Compound  Symmetry  System  Method  Remark  Result
rhombohedral BaTiO3  R3m  B on O's site  HSE06  not converged with the cell's size; a charge may not be stable; the carriers may be the host's own; the host's gap is unsure  (3-/2-) CTL below the CBM 0.32 eV
α-quartz SiO₂  -  Nb-for-Si substitution  DD-RSH-CAM  less sure for a partly filled d or f shell; a charge may not be stable; the carriers may be the host's own; the host's gap may be too wide; this method missed its lab check  (3-/2-) CTL below the CBM 0.22 eV
ferroelectric LiTaO3  R3c  La on Li's site  DD-RSH-CAM  less sure for a partly filled d or f shell  (+/2+) CTL below the CBM 0.66 eV
a-In-Ga-Zn-O (In:Ga:Zn = 2:3:1) containing an O_i defect  -  at a site where it relaxes in charge state 0 to a peroxide ion, with O–In bonds of 2.11 and 2.17 Å on one O and 2.12 and 2.12 Å on the other  HSE06 (relaxed in HSE06)  a learned potential made the glass; not checked against measurements, and a related check on crystals missed; one site in one model; includes a lasting rearrangement of the glass; a lower form of another sort isn't counted  (2-/-) CTL below the CBM 1.66 eV; (2-/-) CTL above the VBM 0.93 eV
substitutional N on the O site in amorphous In-Zn-O (In:Zn = 5:1)  -  O site, d(In–O) = 2.05, 2.09, 2.09 Å in the defect-free cell  HSE06 (relaxed in HSE06)  a learned potential made the glass; not checked against measurements, and a related check on crystals missed; one site in one model; may include the glass's own relaxation; includes a lasting rearrangement of the glass  (0/+) CTL below the CBM -0.04 eV; (-/0) CTL below the CBM 0.77 eV; (-/+) CTL above the VBM 1.47 eV; (0/+) CTL above the VBM 1.87 eV; (-/0) CTL above the VBM 1.07 eV
a-Ga-Zn-O (Ga:Zn = 5:1) containing an O_i defect  -  site hosting a peroxo group at defect charge 0, one O having Ga and Zn neighbors at 2.00 and 2.32 Å respectively, its partner two Ga at 1.89 and 1.93 Å  HSE06  a learned potential made the glass; not checked against measurements, and a related check on crystals missed; a single hole may be bound too weakly; one site in one model  (-/0) CTL below the CBM 1.59 eV; (2-/-) CTL below the CBM 2.06 eV; (-/0) CTL above the VBM 1.74 eV; (2-/-) CTL above the VBM 1.27 eV
amorphous Ga-Zn-O (Ga:Zn = 2:1) containing one interstitial O₂ molecule  -  mean of void-adjacent sites  HSE06 (relaxed in HSE06)  a learned potential made the glass; not checked against measurements, and a related check on crystals missed  (2-/0) CTL below the CBM 0.95 eV; (-/0) CTL below the CBM 1.01 eV; (2-/-) CTL below the CBM 0.88 eV
O-site vacancy in 1:1 In:Sn amorphous oxide (cation atomic ratio)  -  averaged over 4 sites with 2 In and 1 Sn around the O site  HSE06  a learned potential made the glass; not checked against measurements; the RPA puts such levels lower in energy; some of its traps are shallow in r2SCAN, and may ionise in a larger cell  (0/2+) CTL below the CBM -0.41 eV; E_CBM − E(+2/0) with both charge states at the same site 0.03 eV
N_O in amorphous In-Ga-Zn-O (In:Ga:Zn = 3:1:1)  -  O site, original bond lengths 1.92 Å (Zn), 2.06 Å (In), 2.08 Å (In)  HSE06  a learned potential made the glass; not checked against measurements, and a related check on crystals missed; the RPA puts such levels lower in energy; one site in one model; includes a lasting rearrangement of the glass  (-/+) CTL below the CBM 0.45 eV
B-Nb2O5  C2/c  interstitial Mo  HSE06  a lower state may be missing; less sure for a partly filled d or f shell; the host's gap is unsure; this method missed its lab check  (0/+) CTL below the CBM 0.56 eV
interstitial O in amorphous In-Ga oxide (In:Ga = 1:5)  -  at a site where it rests at charge 0 as a peroxide ion, with O bonded to Ga at 2.00 Å, Ga at 2.09 Å, and O bonded to Ga at 1.87 Å, Ga at 1.99 Å  HSE06  a learned potential made the glass; not checked against measurements, and a related check on crystals missed; a single hole may be bound too weakly; one site in one model; includes a lasting rearrangement of the glass  (-/0) CTL below the CBM 0.77 eV; (-/0) CTL above the VBM 2.42 eV
a-In-W-O (In:W = 5:1) containing an H_i defect  -  165-atom supercell, sample 1  DD-PBE0  a learned potential made the glass; not checked against measurements  thermodynamic transition level (+1/-1) below EC (most favorable site per charge state, only hydride configurations at q = -1) -0.34 eV; CTL (+1/-1) depth from the CBM, most stable site at each charge 0.13 eV
O at an interstitial site in low-density amorphous InGaZnO₄, ρ = 5.53 g cm⁻³  -  site hosting a peroxo group at defect charge 0, one O having Zn and In neighbors at 1.96 and 2.13 Å respectively, its partner three In at 2.18, 2.24 and 2.33 Å  HSE06  a learned potential made the glass; not checked against measurements, and a related check on crystals missed; a single hole may be bound too weakly; one site in one model; includes a lasting rearrangement of the glass  (-/0) CTL below the CBM 0.46 eV; (-/0) CTL above the VBM 2.10 eV
an O vacancy in amorphous In-Zn oxide (In:Zn = 2:1)  -  mean over sites  DD-PBE0  a learned potential made the glass; not checked against measurements; some of its traps are shallow in r2SCAN, and may ionise in a larger cell; leaves out sites that trap nothing; at some sites another trap is over 1 eV lower  Ec − E(+2/0), both charge states taken after any downhill hop -0.42 eV
t-Te  -  Br substitutional  HSE06  an unsure finite-size correction; spin-orbit coupling matters here, and is left out; a charge may not be stable; this method missed its lab check  (0/+) CTL below the CBM 0.12 eV; (-/0) CTL below the CBM 0.03 eV
Si₂ON₂  #36  Bi-for-Si substitution  HSE06  spin-orbit coupling matters here, and is left out; the host's gap may be too narrow; this method missed its lab check  (3-/-) CTL below the CBM 0.97 eV
WO₃  #14  Al interstitial defect  HSE06  a lower state may be missing; a less sure level; may be too deep; the host's gap is unsure; this method missed its lab check  (2+/3+) CTL below the CBM 0.19 eV
O-site vacancy in 14:1 In:W amorphous oxide (cation atomic ratio)  -  site average  r2SCAN  a learned potential made the glass; not checked against measurements; the RPA puts such levels lower in energy; single trapped electrons weren't searched, and may be lower in hybrids; some of its traps are shallow in r2SCAN, and may ionise in a larger cell; leaves out sites that trap nothing; at some sites another trap is over 1 eV lower  (0/2+) CTL below the CBM -0.79 eV; Ec − E(+2/0), both charge states taken after any downhill hop -0.90 eV; E_CBM − E(+2/0) with both charge states at the same site -0.39 eV
amorphous In-Zn-O (In:Zn = 1:1) containing one interstitial O₂ molecule  -  at a site beside a void where it rests at charge 0 as a triplet O2 molecule, with O bonded to Zn at 2.30 Å, In at 2.46 Å, and O bonded to Zn at 2.47 Å  HISS  a learned potential made the glass; not checked against measurements, and a related check on crystals missed; one site in one model; includes a lasting rearrangement of the glass  (2-/-) CTL below the CBM 1.54 eV
O-site vacancy in 5:1 In:Nb amorphous oxide (cation atomic ratio)  -  site average  HSE06 (relaxed in HSE06)  a learned potential made the glass; not checked against measurements; the RPA puts such levels lower in energy; single trapped electrons weren't searched, and may be lower in hybrids; at some sites another trap is over 1 eV lower  E_CBM − E(+2/0) with both charge states at the same site -0.11 eV
interstitial O₂ molecule in amorphous In-Ga-Zn oxide (In:Ga:Zn = 2:1:1)  -  located by a void, where at net charge 0 it sits as triplet molecular O₂, one end forming a 2.56 Å In–O bond and the other O free of metal bonds  HISS  a learned potential made the glass; not checked against measurements, and a related check on crystals missed; one site in one model  (2-/0) CTL below the CBM 1.07 eV; (-/0) CTL below the CBM 1.29 eV; (2-/-) CTL below the CBM 0.85 eV
Ag substituting for N in free-standing single-layer h-BN  -  -  HSE06  the conduction band edge is a weakly bound state; such values missed their lab check  (+/2+) CTL below the CBM 6.32 eV; (0/+) CTL below the CBM 4.30 eV
2H-MoS2  P63/mmc  interstitial C  DD-RSH-CAM  a lower state may be missing; this method missed its lab check  (-/0) CTL below the CBM 0.64 eV